First-principles data

Hg3SSe2 (space group Cmc21) by PET-OMat-S+D3(BJ) (machine-learned potential) => volume 28 Å³/atom
Ti2NAs(11-20) slab (space group No. 160), 7.8 Å film by DFT-HSE06 => calculated band gap 0.0 eV
Sr2CuSO2 (space group Immm) by MACE-MPA-0 (machine-learned potential) (remark: doubtful: the cell and its end members may not have kept one structure) => energy of mixing from Sr2CuO3 and Sr2CuS3 in the Immm structure 193.0 meV/atom
clinopyroxene MgGeO3 (space group C2/c), Zn substituting for Mg (site 1 of 2), 1 in 8 by DFT-PBEsol => substitution energy 3.0 eV
calcium copper oxide (CaCu3O4) (space group No. 65) by DFT-PBEsol (remark: doubtful) => energy of formation -1.2 eV/atom
Ga3P2As (space group No. 156), Ge dopant on a Ga site (Ge_Ga) (site 4 of 6), 1 in 18 by PBE0 (remark: doubtful) => net spin moment of the cell 1 μB
PdSeO3 (space group No. 12), 2D form, 2 layers by optB88-vdW => ionization energy 5.0 eV
CuAl2-type FeGe2, Li dopant on a Fe site (Li_Fe), 1 in 8 by DFT-r2SCAN => lattice constant a 5.924 Å, lattice constant c 4.958 Å, mean distance from the doped site to its 10 nearest neighbours 2.614 Å, change in volume per atom 0.925 %
indium gallium aluminum phosphide (In3Ga2Al3P8) (space group No. 8) by DFT-HSE06 => calculated widest gap near the Fermi level 2.092 eV, calculated gap between filled and empty levels 2.092 eV
barium copper oxide (Ba2Cu3O5) (space group No. 12) by r2SCAN+rVV10 => density of states within about 0.4 eV of the Fermi level 0.304 states/eV per atom
nickel cobalt germanide (NiCo2Ge2) (space group No. 187) by r2SCAN+rVV10 (remark: not the ground state) => density of states within about 0.4 eV of the Fermi level 0.664 states/eV per atom, spin polarisation near the Fermi level -42.50 %, largest spin moment on one atom 1.351 μB
Mg2MnNi3 (space group P63/mmc) by DFT-r2SCAN => calculated band gap 0.0 eV